{"compound": "LaBi₂SbO₆", "space_group": "#4", "system": "temperature: 2400", "method": "PET-MAD, by heating in classical dynamics", "onset temperature of the first change in average crystal symmetry in MD heating runs using a universal machine-learning potential [K]": 825}